Within r²SCAN+rVV10 with HSE06 band edges, C on O's site in WO(P2O7) [C2/m] (site 8j at 0.11 0.26 0.11) (remark: further charges may be stable) is found to have a transition level above valence band (0/-1) of 2.76 eV and a transition level below conduction band (0/-1) of 0.84 eV.
Within r²SCAN, a configurationally random alloy of GdₓY₁₋ₓNbO₄ (x = 0.25) [C2/c, no. 15] is found to have a mean nearest neighbour distances (Gd–O) of 2.39 Å and a mean nearest neighbour distances (Y–O) of 2.36 Å.
Within r²SCAN with HSE06 band edges, O vacancy in Sr2ZnSi2O7 [P-421m] (site 4e at 0.36 0.86 0.74) (remark: further charges may be stable) is found to have a zero phonon line (electron capture at charge +1) of 3.04 eV, a relaxation energy (electron capture at charge +1) of 1.40 eV, a mean phonon energy (electron capture at charge +1) of 66 meV, a lower bound on the Huang Rhys factor (electron capture at charge +1) of 21.1, a classical barrier to nonradiative capture (electron capture at charge +1) of 0.49 eV and an emission peak if radiative (electron capture at charge +1) of 1.65 eV.
Within r²SCAN with HSE06 band edges, zinc-site cobalt (CoZn) in F₆PtZn [R3̄, no. 148] (remark: further charges may be stable) is found to have a unpaired electrons (charge +1) of 4 and a unpaired electrons (charge 0) of 3.
Within r²SCAN, an AlInRh₄Sc₂(001) slab [P4/mmm, no. 123] (ScIn-terminated, with 2 Rh beneath) is found to have a work function of 3.9 eV.
Within HSE, a selenium-on-cadmium antisite defect (SeCd) in Cd₃SSe₂ [Cc, no. 9] (on the 4a site, fractional coordinates 0.0, 0.24, 0.51) (remark: further charges may be stable) is found to have a transition level above valence band (+2/+1) of 0.20 eV, a transition level below conduction band (+2/+1) of 1.49 eV, a transition level above valence band (+1/0) of 0.56 eV and a transition level below conduction band (+1/0) of 1.13 eV.
Within HSE, a Bi₃NbO₇(010) slab [C222₁, no. 20] (terminated by O (out of 4 O), with 2 Bi, 3 O (out of 4 O) and 2 O beneath, from the bulk band edges) is found to have an ionization potential of 5.5 eV.
The oxygen vacancy neighboring hafnium-site tantalum (VO–TaHf) in ordered Hf₀.₅Zr₀.₅O₂ [Pc, no. 7] (alloy with ordered site occupancy) was studied in PBE0, where its metastable transition level above valence band (-3/-4) equals 5.95 eV.
In on Ag's site in Ag2In2TeSe3 [C2] was studied in HSE (remark: further charges may be stable), where its transition level above valence band (+2/+1) equals 0.88 eV, its transition level below conduction band (+2/+1) equals 0.04 eV, its transition level above valence band (+1/0) equals 0.92 eV and its transition level below conduction band (+1/0) equals 0.01 eV.
Within r²SCAN+rVV10 with HSE06 band edges, phosphorus-site carbon (CP) in Ba₃P₃Sn [P2₁/c, no. 14] (at (0.17, 0.13, 0.43) on a 4e lattice site) is found to have a transition level above valence band (0/-1) of 0.33 eV and a transition level below conduction band (0/-1) of 1.04 eV.
Within r²SCAN, the (100) surface of LaCu7O12 [Im-3] (ending in half a plane of O over LaCu3O4, from the bulk band edges) is found to have an electron affinity of 5.6 eV.
Within HSE, hafnium-site magnesium neighboring hafnium-site aluminum (MgHf–AlHf) in m-HfO₂ is found to have a binding energy (positive if they attract) (Fermi level at mid-gap) of -0.18 eV and a binding energy (positive if they attract) (Fermi level at the conduction band's bottom) of -0.18 eV.
The (001) surface of CaAlF5 [P21/c] (ending in F over F and Al) was studied in r²SCAN, where its outer atoms move out from slab middle (F) equals -0.05 Å.
a Br₄Nb(201̄) slab [C2/m, no. 12] (terminated by 3 Br, with Br beneath, from the bulk band edges) was studied in HSE, where its electron affinity equals 5.0 eV.
The germanium vacancy (VGe) in GeO₅Sr₃ [P4/ncc, no. 130] was studied in r²SCAN with HSE06 band edges, where its zero phonon line (hole capture at charge -3) equals 2.41 eV, its relaxation energy (hole capture at charge -3) equals 1.74 eV, its mean phonon energy (hole capture at charge -3) equals 12 meV, its lower bound on the Huang Rhys factor (hole capture at charge -3) equals 145.6 and its classical barrier to nonradiative capture (hole capture at charge -3) equals 0.06 eV.
Within r²SCAN+rVV10 with HSE06 band edges, niobium-site vanadium in sulvanite Cu₃NbTe₄ [P4̄3m, no. 215] (at the chemical potential limit most favorable to the defect) is found to have a formation energy with Fermi level at valence band top (charge 0) of 0.02 eV, a formation energy with Fermi level at valence band top (charge -1) of 1.34 eV and a formation energy with Fermi level at valence band top (charge -2) of 2.97 eV.
a RuSSe(111) slab [P2₁3, no. 198] (terminated by 3 Se, with S beneath, from the bulk band edges) was studied in r²SCAN, where its ionization potential equals 6.3 eV.
a ullmannite-type IrSbSe(100) slab (SbSe-terminated, with 2 Ir beneath) was studied in r²SCAN, where its filled surface states above valence top equals 0.47 eV, its empty surface states below conduction bottom equals 0.48 eV and its tensile surface stress averaged over directions equals -0.1 N/m.
Within r²SCAN+rVV10, Ca₂I₆Mg [P3̄1m, no. 162] is found to have a layer ionisation energy of 6.93 eV, a layer electron affinity of 2.77 eV, a layer thickness between outermost nuclei of 3.47 Å, a layer strain when freed of 0.0 %, a layer spacing in the crystal of 6.97 Å and a shortest contact between layers of 4.24 Å.
Hafnium dissolved at low concentration in Ge₂Rh₂Th [I4/mmm, no. 139] was studied in r²SCAN (remark: it replaces Th; with a chemical potential of -2.18 eV for the replaced atom), where its heat of solution from its element equals -0.49 eV.
Within r²SCAN with HSE06 band edges, a gallium-on-calcium antisite defect (GaCa) in BCaGaO₄ [Ccc2, no. 37] is found to have a transition level above valence band (+1/-1) of 4.16 eV and a transition level below conduction band (+1/-1) of 1.70 eV.
Within r²SCAN, the (10-11) surface of Mn3Nb(PO4)6 [R3] (ending in O (out of 3 O) over Mn, P (out of PO) and O and, on the other side, ending in O (out of PO) over O, P, 2 O (out of 3 O) and PO2) (remark: The work function lies outside the usual range, so it may be wrong) is found to have a mean surface energy of 1.15 J/m² and a mean tensile surface stress averaged over directions of -0.4 N/m.
Within r²SCAN, the Ti–Zn antisite pair in OTi₃Zn [Cmcm, no. 63] (charge: 0) is found to have an energy to exchange two nearby atoms of 2.30 eV.
Interstitial O in Mg3ZnO4 [P4/mmm] (in the growth that favours it most) was studied in r²SCAN with HSE06 band edges (remark: further charges may be stable), where its formation energy with Fermi level at valence band top (charge 0) equals 3.54 eV, its formation energy with Fermi level at valence band top (charge -1) equals 7.30 eV and its formation energy with Fermi level at valence band top (charge -2) equals 10.86 eV.